DFT results

When the (110) surface of Ba2Sb2O7 in Imma (ending in half a plane of O over O and 2 O, from the bulk band edges) is calculated with HSE, the E_vac − E_VBM is 6.87 eV.
We ran r²SCAN on Ni2Fe3(011) in Immm, orthorhombic (top layer Ni, then Fe) and found that its μ_loc (topmost Ni atoms) is 0.88 μ_B and its μ_loc (topmost Fe atoms) is 3.14 μ_B.